Calculated properties

## α-cristobalite SiO2(101) with 4.9 single silanols per nm², band of the O-H stretch of OH bonded to Si (one mode per cell) at the reacting site after the step O-H* + SiMe3Cl → O-SiMe2Cl* + CH4, 1.6 nm² cell
r²SCAN+rVV10 results
remark: the product may have lower forms
d<sub>avg</sub> of the bonds involved in the stretching mode: 0.964 Å
axial component of the bond's Cartesian interatomic force constant: 49.0 eV/Å²

## 4H-CSi, nickel substitutional on silicon, 4H polytype, charge -1, spin 3/2, on the hexagonal site of Si, about C3v symmetry, nucleus: C with 4 Si at 1.88 to 1.90 Å, 4.77 Å from the atom with the most spin, mean of 3 alike
PBEsol on HSE06 geometries results
isotropic HFCC for ¹³C: 2.80 MHz
¹³C anisotropic hyperfine parameter b (A∥ = a + 2b): 0.63 MHz
spin-up minus spin-down electron count in the atom's Voronoi cell: 0.016 electrons

## adsorbed InCl<sub>3</sub> on fluorinated bixbyite-phase In<sub>2</sub>O<sub>3</sub>(111) with an F density of 10.1 nm⁻², molecular adsorption, coverage 0.56 nm⁻²
r²SCAN+rVV10 results
remark: one of several forms of this termination; a bond of the surface opens
deformation energy of the surface: 1.73 eV
deformation energy of the adsorbate: 0.99 eV
interaction energy (E<sub>int</sub>) of the distorted fragments, adsorbate and surface: -5.19 eV
nonlocal dispersion component of E<sub>ads</sub>: -0.43 eV
ΔZPE_ads: 0.04 eV
highest harmonic ν̃ of the adsorbate: 377 cm^-1

## gas-phase reaction [ZnEtCl]2 → 2 ZnEtCl
a collision-limit estimate on CCSD(T)//PBE0-D3(BJ) results
remark: not checked against measurements
upper-limit estimate of log10(k<sub>∞</sub> / s⁻¹) at T = 200 °C: 10.2
upper-limit estimate of log10(k<sub>∞</sub> / s⁻¹) at T = 300 °C: 11.6
upper-limit estimate of log10(k<sub>∞</sub> / s⁻¹) at T = 400 °C: 12.6

## wurtzite AlN doped with 4.17% B on the cation sites, (0001)-oriented film at -2% biaxial strain, single Al<sub>46</sub>B<sub>2</sub>N<sub>48</sub> special quasirandom structure
r²SCAN+rVV10 results
remark: not checked against measurements
static relative permittivity ε<sub>r</sub> normal to c at constant strain: 7.64
static relative permittivity ε<sub>r</sub> along c at constant strain: 9.02

## the aqueous cleavage of the Ge-Ge bond of GeH(GeH3)F-GeH3 (a cluster model of germanium) by OH⁻, 3 further explicit waters, etchant at 1 mol/L, associative path
ωB97M-V/SMD//B3LYP-D4 results
remark: this method missed its lab check; the change with temperature is unreliable; ωB97M-V's barriers for Ge and SiGe are far above those from measured etch rates
Gibbs free energy barrier at 80 °C (largest rise from the reactants or any preceding minimum): 92.6 kJ mol⁻¹
log10 of the Eyring rate constant per bond (s⁻¹) at 80 °C and 1 M etchant: -0.8

## amorphous HfO2 with 6.7 OH per nm², tetrakis(dimethylamido)hafnium adsorbed on a full inhibitor layer of 3-hexyne (bound by hexyne + H* → C6H11*; 2.5 per nm²), 1.19 nm² cell
transition-state theory on optB88-vdW//r²SCAN+rVV10 results
remark: not checked against measurements; one patch of a glass that a learned potential made; with estimated vibrations
molecular desorption activation energy from the local Arrhenius slope at 250 °C: 0.90 eV
log10(k<sub>des</sub>/s⁻¹) for molecular desorption at 150 °C: 8.3
log10(k<sub>des</sub>/s⁻¹) for molecular desorption at 250 °C: 10.4
log10(k<sub>des</sub>/s⁻¹) for molecular desorption at 350 °C: 11.8

## gaseous SeO2Br2⁻, doublet, anion of: dibromodioxoselenium
ωB97X-D3(BJ) results
Hirshfeld charge q(Se): 0.47 e
Hirshfeld net atomic charge on each oxygen: -0.40 e
Hirshfeld net atomic charge on each bromine: -0.34 e
Se Hirshfeld spin population: 0.19
Hirshfeld spin density on each oxygen atom: 0.07
Hirshfeld spin density on each bromine atom: 0.34

## loss of CF<sub>3</sub> from Mo(CF<sub>3</sub>)F<sub>5</sub> to give MoF<sub>5</sub> in the gas phase
PBE0-D3(BJ)//ωB97X-D3(BJ) results
remark: not checked against measurements
0 K bond dissociation energy: 0.79 eV

## gas-phase ion-pair formation e⁻ + Mo(EtCp)(CO)(NO) → Mo(EtCp)(NO)⁻ + CO⁺ + e⁻
ωB97M-V//ωB97X-D3(BJ) results
remark: not checked against measurements; the double hybrid and the other functionals disagree
thermodynamic energy threshold E<sub>thr</sub> at 0 K: 14.85 eV

## amorphous Si<sub>3</sub>N<sub>4</sub> film surface with NH<sub>2</sub> and NH site densities of 4.3 and 4.3 nm⁻², respectively, reaction [C5H7O2]* + MoCp2H2 → H* + [C5H7O2]MoH(C5H5)2 (MoCp2H2 = bis(cyclopentadienyl)dihydridomolybdenum) at a full inhibitor layer of acetylacetone (enol) (bound by Hacac + NH2* → C5H7O2* + NH3; 3.4 per nm²), less one molecule per cell,, supercell area of 1.16 nm²
HSE06-D3(BJ)//r²SCAN+rVV10 results
remark: not checked against measurements; its edge-sharing tetrahedra may be unusually reactive; one patch of a glass that a learned potential made; the separated products may be too high; the slab has a lower form
overall reaction energy, separated reactants to separated products: 1.64 eV

## SiH<sub>3</sub>I(a) → SiH<sub>2</sub>I(a) + H(a) on the Si-terminated (10-12) face of NbSi<sub>2</sub>
harmonic transition-state theory on RPBE//rev-vdW-DF2 results
remark: it probably has a faster way to split; the saddle is mainly another motion than the bond's breaking; the reactant is unbound in this method, so this means little
log10(k<sub>f</sub>/s⁻¹) at 200 °C: 10.2
log10(k<sub>f</sub>/s⁻¹) at 300 °C: 10.5
log10(k<sub>f</sub>/s⁻¹) at 400 °C: 10.8

## In-Ga-O in the amorphous phase (In:Ga at. ratio 2:1), In atom (bonded to 6 O; 2.92 Å from the defect) at interstitial H (charge -1; as H on metal; nearest metals Ga at 1.5 Å, Ga at 2.6 Å, Ga at 2.9 Å, In at 2.9 Å and In at 3.3 Å)
HSE06 on r²SCAN geometries results
remark: such values missed their lab check, which had only other elements; a learned potential made the glass; usually not the lowest form at this charge; includes a lasting rearrangement of the glass
¹¹⁵In NMR quadrupolar coupling parameter C_Q: -322 MHz

## an extra Cu atom in amorphous Si3N4, charge +1, mean over cells
r²SCAN+rVV10 on r²SCAN geometries results
remark: not checked against measurements; a learned potential made the glass; the guest binds to a flaw of the glass in some cells
E<sub>m</sub> for migration 10 Å away from the lowest-energy site: 2.58 eV

## an isolated pair of neutral K and Sr atoms, lowest electronic state found, spin-unrestricted
scalar-relativistic r²SCAN results
2M_S at R = 0.6 Å: 1
2M_S at R = 0.7 Å: 1
2M_S at R = 0.8 Å: 1
2M_S at R = 1 Å: 5
2M_S at R = 1.1 Å: 3
2M_S at R = 1.2 Å: 1

## In-Zn-O in the amorphous phase (In:Zn at. ratio 1:1), In atom (bonded to 5 O; 2.85 Å from the defect) at interstitial H (charge +1; as a hydroxyl; nearest metals Zn at 2.3 Å, Zn at 2.5 Å, In at 2.7 Å, Zn at 2.7 Å and In at 2.9 Å)
r²SCAN results
remark: such values missed their lab check, which had only other elements; a learned potential made the glass; includes a lasting rearrangement of the glass
¹¹⁵In NMR quadrupolar coupling parameter C_Q: -231 MHz
asymmetry η<sub>Q</sub> of the quadrupole coupling tensor: 0.75

## Cl<sub>2</sub> adsorbed at the hydroxylated (001) surface of anatase TiO<sub>2</sub>, with a terminal OH density of 4.7 nm⁻², molecular adsorption, coverage 0.78 nm⁻²
RPBE-D3//r²SCAN+rVV10 results
remark: not checked against measurements; the real surface's reconstruction is left out
adsorption energy (negative if bound): -0.27 eV

## single gas-phase pair of neutral As and Te atoms, most stable electronic state found within the spin-unrestricted approach
scalar-relativistic r²SCAN results
S² expectation value at an internuclear distance of 1.4 Å: 0.76
S² expectation value at an internuclear distance of 1.5 Å: 0.76
S² expectation value at an internuclear distance of 1.6 Å: 0.76
S² expectation value at an internuclear distance of 1.8 Å: 0.76
S² expectation value at an internuclear distance of 2 Å: 0.76
S² expectation value at an internuclear distance of 2.2 Å: 0.76

## amorphous-phase InGaZnO<sub>4</sub>, O atom (bonded to 1 In and 2 Ga at 1.86 to 2.15 Å), quenched sample no. 3, free of defects
r²SCAN with semicore states results
remark: such values missed their lab check; a learned potential made the glass; the sign means little, as η is near 1
C_Q (e²qQ/h) of ¹⁷O: -4.14 MHz

## C-decorated Σ7 (21-30)[0001] STGB of HCP Ru, interstitial solute, N/A = 3.28 nm⁻²
r²SCAN + Landauer transport results
remark: this method missed its lab check on pure metals' clean boundaries; may not be converged
change in specific resistance relative to the clean grain boundary: 0.106 fΩ m²
RA: 0.682 fΩ m²
electron reflection coefficient R (mean): 50.0 %
Landauer conductance per unit cross-sectional area: 0.7328 ×10¹⁵ S/m²

## gas-phase dissociative electron attachment e⁻ + AsH2(NMe2) → AsH(NMe2)⁻ + H
B2GP-PLYP-D3(BJ)//ωB97X-D3(BJ) results
remark: not checked against measurements
thermodynamic energy threshold E<sub>thr</sub> at 0 K: 1.91 eV

## gaseous P(tBu)Cl2⁻, doublet, anion of: (tert-butyl)dichlorophosphine
ωB97X-D3(BJ) results
distance from central P to ligand C: 1.899 Å
length of the shortest bond between central P and ligand Cl: 2.347 Å
longest centre–ligand distance r<sub>max</sub>(P–Cl): 2.383 Å
smallest angle subtended at phosphorus by its carbon and chlorine neighbours: 94 deg
θ<sub>max</sub>(C–P–Cl): 95 deg
bond angle ∠(Cl–P–Cl): 145 deg

## substitutional Si on the Ti site in amorphous Ti<sub>42</sub>Si<sub>8</sub>N<sub>50</sub>, sample mean, one value per site
PBEsol on r²SCAN geometries results
remark: not checked against measurements; a learned potential made the glass
E<sub>sub</sub> (vs. bulk Si and bulk Ti): 1.90 eV

## the gas-phase dissociative electron attachment e⁻ + IF2 → IF + F⁻
PBE0-D3(BJ)//ωB97X-D3(BJ) results
remark: not checked against measurements
thermodynamic energy threshold E<sub>thr</sub> at 0 K: -1.08 eV